Calculated properties

Task: estimate the HSE06 ΔSCF on r2SCAN+rVV10 geometries result for a surface Al atom (bonded to F and 3 N; 1.7 Å below the adsorbate-free surface's top heavy atom; one of 2 alike) beside reacted HBr (split into Br (on Al) and H (on F)) on AlN(0001) with a 3:4 ratio of adsorbed F to top-layer Al (coverage 1.00 per nm²) (remark: its lab check passed, but had no case like this; the slab has an unscreened polarization field; the slab's own field lowers the top's lines by roughly 0.55 eV against the substrate's; other products may be lower).
Answer: core-level Al 2p3/2 binding-energy shift (relative to the substrate's own line) -0.27 eV

Task: estimate the TASK on r2SCAN+rVV10 geometries result for S-site-doped 2H-WS$_2$ (P63/mmc) with an atomic ratio N/(S + N) of 1% (3.7×10²⁰ cm⁻³) (bulk layered crystal, periodic array of neutral dopants, at the undoped r2SCAN+rVV10 lattice, no spin-orbit coupling) (remark: not checked against measurements).
Answer: number of free holes per dopant 1

Task: estimate the r2SCAN-D4//ωB97X-D3(BJ) result for the pre-reaction complex of Pt(acac)2 with (CH$_3$)$_3$CNH$_2$ in the gas-phase protolysis giving Pt((CH$_3$)$_3$CNH)(acac) and Hacac (singlet; Hacac: acetylacetone (enol), acac: acetylacetonate) (remark: not checked against measurements).
Answer: enthalpy at 298 K relative to the separated reactants -23.5 kJ/mol

Task: estimate the B2GP-PLYP-D3(BJ)//ωB97X-D3(BJ) result for the gas-phase dissociative electron attachment e⁻ + Co(vtms)(CO)2(NO) → Co(vtms)(CO)(NO)⁻ + CO (vtms: vinyltrimethylsilane) (remark: not checked against measurements; the double hybrid and the other functionals disagree).
Answer: thermochemical threshold energy at 0 K 0.92 eV

Q: What does DFT-HSE06 give for interstitial H in amorphous In-Sn-Zn oxide (In:Sn:Zn = 4:1:1) (mean over 6 sites with 3 In around the hydroxyl's O, Fermi level at the conduction band minimum, against ½H2) (remark: a learned potential made the glass; not checked against measurements)?
A: The formation energy (charge +1) is -1.16 eV.

Task: estimate the DFT-r2SCAN result for an O atom (bonded to 2 Ga and 1 Zn at 1.83 to 1.98 Å) in amorphous oxide of Ga and Zn in the atomic ratio 1:1 (defect-free, quenched sample 7) (remark: such values missed their lab check; a learned potential made the glass).
Answer: quadrupole coupling C_Q of ¹⁷O 5.54 MHz and field-gradient asymmetry η 0.59

Task: estimate the PBE0-D3(BJ)//ωB97X-D3(BJ) result for the gas-phase protolysis Rh(EtCp)(cod) + HCOOH → Rh(HCOO)(cod) + EtCpH (EtCpH: 1-ethylcyclopentadiene, cod: 1,5-cyclooctadiene) (remark: the same calculation in ωB97M-V missed its lab check on transition metals' reaction enthalpies).
Answer: reaction enthalpy at 298 K 76.3 kJ/mol

Task: estimate the ωB97M-V/SMD//B3LYP-D4 result for the wet-etch step in which OH⁻(aq) breaks the Si-Si bond of SiF$_3$-Si(SiH$_3$)$_2$GeH$_3$ (cluster model of SiGe) (3 further explicit waters, etchant at 1 mol/L, associative path) (remark: this method missed its lab check; the change with temperature is unreliable).
Answer: Gibbs energy barrier at 80 °C (largest rise from the reactants or any minimum reached first) 47.6 kJ/mol and log10 of the Eyring rate per bond in s⁻¹ (80 °C, 1 mol/L of etchant) 5.8

Q: What does PBEsol ΔSCF on HSE06 geometries give for an O atom (bonded to 4 Hf at 2.11 to 2.36 Å; 2.7 Å from the defect's centre; 3.4 Å into the amorphous HfO2 from the interface) at an O vacancy (charge +2; 1.9 Å into the amorphous HfO2 from the interface) in a stack of all-amorphous HfO$_2$-on-InGaZnO$_4$ stack (remark: atoms' shifts narrowly missed their lab check; one small model of the interface; includes a wider rearrangement of the stack; atoms move off their sites; the defect has rebonded away from its first site)?
A: The core-level O 1s binding-energy shift (relative to the mean line inside the amorphous HfO2 without the defect) is 0.13 eV, the initial-state part of the O 1s shift (relative to the mean line inside the amorphous HfO2 without the defect) is 0.22 eV and the final-state (screening) part of the O 1s shift (relative to the mean line inside the amorphous HfO2 without the defect) is -0.09 eV.

Task: estimate the ωB97M-V/C-PCM//B3LYP-D4 result for the cleavage of the Si–O bond by aqueous HF$_2$⁻ in the Si(OH)$_2$F-OSiH$_3$ cluster model of SiO$_2$ (1 further explicit water, etchant at 1 mol/L, associative path) (remark: this method missed its lab check; with so few waters the separated reactants lie too high, so the etchant seems too reactive).
Answer: Gibbs energy of the reactant complex relative to the separated reactants (25 °C) 1.6 kJ/mol, Gibbs energy of the first transition state relative to the separated reactants (Si-F forms, 25 °C) 19.8 kJ/mol, Gibbs energy of the intermediate relative to the separated reactants (adduct, 25 °C) 4.6 kJ/mol, Gibbs energy of the second transition state relative to the separated reactants (Si-O breaks and H transfer, 25 °C) 35.0 kJ/mol and Gibbs energy of the product complex relative to the separated reactants (25 °C) -12.3 kJ/mol

Q: What does DFT-HSE06 give for a defect pair of interstitial O and Ti replacing In in c-In$_2$O$_3$ (charge +2, spin 1/2, on the In site with 6 O at a mean 2.19 Å, about C1 symmetry, nucleus: O with 1 O at 1.31 Å, 1 Ti at 2.09 Å and 1 In at 2.29 Å, 1.31 Å from the atom with the most spin)?
A: The principal ¹⁷O hyperfine value (smallest in size) is 33.2 MHz, the principal ¹⁷O hyperfine value (middle in size) is 39.8 MHz, the principal ¹⁷O hyperfine value (largest in size) is -186 MHz and the core-polarization part of the isotropic ¹⁷O hyperfine coupling is 61.5 MHz.

Q: What does DFT-r2SCAN give for an O atom (bonded to 1 In and 2 Ga; 3.90 Å from the defect) at an O vacancy with two H 4.0 and 5.8 Å away (charge +2; as one H on metal and a hydroxyl; the missing O was bonded to 3 Ga; the metals nearest to the vacant site are Ga at 2.1 Å, Ga at 2.2 Å, Ga at 2.6 Å, Ga at 2.8 Å and Ga at 3.0 Å) in amorphous oxide of In and Ga in the atomic ratio 1:5 (remark: not checked against measurements; a learned potential made the glass; includes a lasting rearrangement of the glass; without the cell's charged background, about 0.2 eV higher per unit of positive charge; with the core hole its sign may differ)?
A: The initial-state O 1s binding-energy shift (relative to its element's mean in the defect-free film) is 0.42 eV and the initial-state O 1s binding-energy shift (relative to the same atom without the defect) is 0.50 eV.